Computed values

Formula; Case; Theory; Remark; Ligand-uptake reaction energy [eV]
adatom on Mo(110); reaction Mo(CO)* + CO(g) → Mo(CO)2* at the added Mo atom (originally bonded to 4 Mo), 1.75 nm² supercell; rev-vdW-DF2//r2SCAN+rVV10; "not checked against measurements; a state may be metastable"; -2.52
fluorinated β-Ga2O3(010), with 11.6 F per nm²; reaction Ga* + F* + SiH4(g) → GaH* + SiH3F(g) at a top Ga atom (originally bonded to 3 F and 2 O), 1.37 nm² cell; HSE06-D3(BJ)//r2SCAN+rVV10; "not checked against measurements; a state may be metastable; the surface is metastable, as it has a lower form"; -0.51
β-ZrF₄(1̄11) surface; reaction Zr(py)* + pyridine(g) → Zr(py)2* (py = pyridine) at a top Zr atom (originally bonded to 6 F), 1.80 nm² supercell; HSE06-D3(BJ)//r2SCAN+rVV10; "not checked against measurements; a state may be metastable"; -1.03
NiF₂ surface with (110) orientation; reaction Ni* + F* + SiCl4(g) → NiCl* + SiFCl3(g) at a top Ni atom (originally bonded to 5 F), 1.20 nm² supercell; ωB97M-V//r2SCAN+rVV10; "not checked against measurements; a state may be metastable"; -0.47
MgF₂ surface with (110) orientation; reaction Mg(hfac)* + F* + Hhfac(g) → Mg(hfac)2* + HF(g) at a top Mg atom (originally bonded to 5 F), 1.58 nm² supercell; ωB97M-V//r2SCAN+rVV10; "not checked against measurements; a state may be metastable"; 0.45
amorphous HfO2 with 6.7 F per nm²; reaction HfH2* + F* + SiH4(g) → HfH3* + SiH3F(g) at a top Hf atom (originally bonded to 5 F and 1 O), 1.19 nm² cell; RPBE//r2SCAN+rVV10; "not checked against measurements; one patch of a glass that a learned potential made; the surface is metastable, as it has a lower form"; 0.79
F-terminated m-HfO₂(1̄11) (18.3 F nm⁻²); reaction Hf(Me2amd)* + F* + H(Me2amd)(g) → Hf(Me2amd)2* + HF(g) (Me2amd = N,N'-dimethylacetamidinate) at a top Hf atom (originally bonded to already come out onto the surface, 6.3 Å from its site, and has 6 F), rebuilt surface, 1.31 nm² simulation cell; rev-vdW-DF2//r2SCAN+rVV10; "not checked against measurements; includes a rearrangement of the surface; the surface has many rebuilt forms, and lower ones may exist; the surface is metastable, as it has a lower form"; -0.63
bare wurtzite ZnO(10-10); reaction Zn(acac)* + Hacac(g) → Zn(acac)2* + H* (on O) at a top Zn atom (originally bonded to 3 O), 1.34 nm² cell; rev-vdW-DF2//r2SCAN+rVV10; "not checked against measurements; a state may be metastable; crowded by its periodic images"; -1.35
amorphous Al₂O₃ with 7.2×10¹⁴ F atoms/cm²; reaction AlH2* + F* + H2(g) → AlH3* + HF(g) at a top Al atom (originally bonded to 2 O and 2 F), 1.11 nm² supercell; RPBE//r2SCAN+rVV10; "not checked against measurements; a state may be metastable; one patch of a glass that a learned potential made; the surface is metastable, as it has a lower form"; 2.04
(112̄0)-oriented α-AlF₃; reaction Al* + F* + SiH4(g) → AlH* + SiH3F(g) at a top Al atom (originally bonded to 5 F), 1.39 nm² supercell; rev-vdW-DF2//r2SCAN+rVV10; not checked against measurements; 0.53
non-crystalline HfF₄; reaction HfCl3* + F* + HCl(g) → HfCl4* + HF(g) at a top Hf atom (originally bonded to 6 F), 1.39 nm² supercell; ωB97M-V//r2SCAN+rVV10; "not checked against measurements; a state may be metastable; one site of one small amorphous model"; 0.78
ZnF₂ surface with (110) orientation; reaction Zn* + F* + Zn(C2H5)2(g) → Zn(C2H5)* + ZnF(C2H5)(g) at a top Zn atom (originally bonded to 5 F), 1.65 nm² supercell; ωB97M-V//r2SCAN+rVV10; "not checked against measurements; a state may be metastable"; 0.88
fluorinated bixbyite In₂O₃(111) with 3.4 F/nm²; reaction In(Me2amd)* + F* + H(Me2amd)(g) → In(Me2amd)2* + HF(g) (Me2amd = N,N'-dimethylacetamidinate) at a top In atom (originally bonded to 3 O and 3 F), 1.78 nm² supercell; HSE06-D3(BJ)//r2SCAN+rVV10; "not checked against measurements; a state may be metastable"; 0.28
fluorinated bixbyite Y₂O₃(111) with 3.1 F/nm²; reaction YCl2* + F* + HCl(g) → YCl3* + HF(g) at a top Y atom (originally bonded to 3 O and 3 F), 1.94 nm² supercell; HSE06-D3(BJ)//r2SCAN+rVV10; "not checked against measurements; a state may be metastable"; -0.07
GaF3(01-12) at its fivefold site; reaction Ga* + F* + Sn(acac)2(g) → Ga(acac)* + SnF(acac)(g) at a top Ga atom (originally bonded to 5 F), 2.01 nm² cell; rev-vdW-DF2//r2SCAN+rVV10; not checked against measurements; -1.27
non-crystalline AlOF; reaction Al(PMe3)* + PMe3(g) → Al(PMe3)2* at a top Al atom (originally bonded to 4 F and 2 O), rebuilt surface, 1.39 nm² simulation cell; RPBE//r2SCAN+rVV10; "not checked against measurements; a state may be metastable; one site of one small amorphous model"; 0.51
fluorinated (110) surface of rutile SnO₂ bearing 9.3 F atoms per nm²; reaction Sn* + F* + SiH4(g) → SnH* + SiH3F(g) at a top Sn atom (originally bonded to 5 O and 1 F), 1.29 nm² supercell; HSE06-D3(BJ)//r2SCAN+rVV10; "not checked against measurements; a state may be metastable; sensitive to the slab's thickness"; -0.76
YF₃ surface with (010) orientation; reaction Y* + F* + Al(CH3)3(g) → Y(CH3)* + AlF(CH3)2(g) at a top Y atom (originally bonded to 8 F), 1.66 nm² supercell; HSE06-D3(BJ)//r2SCAN+rVV10; not checked against measurements; 0.77
amorphous SiO₂ with 4.1×10¹⁴ F atoms/cm²; reaction Si* + F* + HI(g) → SiI* + HF(g) at a top Si atom (originally bonded to 3 O and 1 F), 1.45 nm² supercell; rev-vdW-DF2//r2SCAN+rVV10; "not checked against measurements; one patch of a glass that a learned potential made"; 0.74
HfF₄ surface with (100) orientation; reaction HfCl3* + F* + HCl(g) → HfCl4* + HF(g) at a top Hf atom (originally bonded to 6 F), 1.52 nm² supercell; ωB97M-V//r2SCAN+rVV10; "not checked against measurements; a state may be metastable"; 0.83
clean TiO₂(110) (rutile); reaction Ti* + CH3COOH(g) → Ti(CH3COO)* + H* (on O) at a top Ti atom (originally bonded to 5 O), 1.15 nm² supercell; r2SCAN+rVV10; "not checked against measurements; sensitive to the slab's thickness"; -2.29
CdF₂ surface with (111) orientation; reaction Cd* + F* + SiCl4(g) → CdCl* + SiFCl3(g) at a top Cd atom (originally bonded to 7 F), 1.50 nm² supercell; r2SCAN+rVV10; not checked against measurements; -1.31
amorphous HfOF2; reaction HfCl* + F* + SiCl4(g) → HfCl2* + SiFCl3(g) at a top Hf atom (originally bonded to 6 F), 1.39 nm² cell; ωB97M-V//r2SCAN+rVV10; "not checked against measurements; one site of one small amorphous model"; -0.40
LaF3(0001); reaction La* + F* + H(Me2amd)(g) → La(Me2amd)* + HF(g) (Me2amd = N,N'-dimethylacetamidinate) at a top La atom (originally bonded to 9 F), 1.33 nm² cell; r2SCAN+rVV10; not checked against measurements; 0.91
fivefold site of ScF₃(100); reaction Sc* + F* + Ga(NMe2)3(g) → Sc(NMe2)* + GaF(NMe2)2(g) at a top Sc atom (originally bonded to 5 F), 1.62 nm² supercell; rev-vdW-DF2//r2SCAN+rVV10; "not checked against measurements; a state may be metastable"; 0.47
MgCl2(10-14); reaction Mg(CF3COO)* + Cl* + CF3COOH(g) → Mg(CF3COO)2* + HCl(g) at a top Mg atom (originally bonded to 5 Cl), 1.56 nm² cell; r2SCAN+rVV10; not checked against measurements; -0.18
LiF surface with (100) orientation; reaction Li* + F* + H(Me2amd)(g) → Li(Me2amd)* + HF(g) (Me2amd = N,N'-dimethylacetamidinate) at a top Li atom (originally bonded to 5 F), 1.18 nm² supercell; HSE06-D3(BJ)//r2SCAN+rVV10; not checked against measurements; 1.93
clean m-ZrO₂(1̄11); reaction Zr* + Htfac(g) → Zr(tfac)* + H* (on O) (tfac = trifluoroacetylacetonate) at a top Zr atom (originally bonded to 6 O), 1.33 nm² supercell; rev-vdW-DF2//r2SCAN+rVV10; not checked against measurements; -2.34
CoCl₂ surface with (101̄4) orientation; reaction Co(hfac)* + Cl* + Hhfac(g) → Co(hfac)2* + HCl(g) at a top Co atom (originally bonded to 5 Cl), 1.49 nm² supercell; HSE06-D3(BJ)//r2SCAN+rVV10; "not checked against measurements; crowded by its periodic images"; 0.32
unpassivated Cr₂O₃(011̄2) surface; reaction Cr* + HCOOH(g) → Cr(HCOO)* + H* (on O) at a top Cr atom (originally bonded to 5 O), 1.32 nm² supercell; rev-vdW-DF2//r2SCAN+rVV10; not checked against measurements; -2.19
adatom on Cu(111); reaction CuCl* + NH3(g) → CuCl(NH3)* at the added Cu atom (originally bonded to 3 Cu), 1.37 nm² supercell; RPBE//r2SCAN+rVV10; "not checked against measurements; a state may be metastable"; -0.73